DFT results

[r²SCANh] AgPH2S (P2, monoclinic): theoretical band gap = 2.97 eV
[hybrid DFT (HSE06)] Ba4Ti2O7(O2) (P4/nmm): theoretical band gap = 3.41 eV
[DFT (r2SCAN)] Ti3Si4Se (I-4m2, tetragonal): mean surface energy of the equilibrium shape = 0.46 J/m², share of the equilibrium shape on its main form of face = 80 %, flatness of the equilibrium shape = 7.98, elongation of the equilibrium shape = 1, sphericity of the equilibrium shape = 0.50, formation energy of a 5 nm particle = -0.643 eV per atom
[DFT (r2SCAN)] Fe4Pt3Au (I4/mmm, tetragonal): formation energy = -0.23 eV per atom
[DFT (r2SCAN)] WMoC (Pca2_1, orthorhombic): formation energy = -0.08 eV per atom
[DFT (r2SCAN)] Dy5Mo(BO3)6 (P-1, triclinic): volume = 11.5 Å³ per atom
[r²SCAN+rVV10] CdInPS (R3m, rhombohedral), (01-18) facet: surface energy = 0.72 J/m²
[DFT (r2SCAN)] TaNbN2 (P-6), (11-20) surface: surface energy = 2.88 J/m²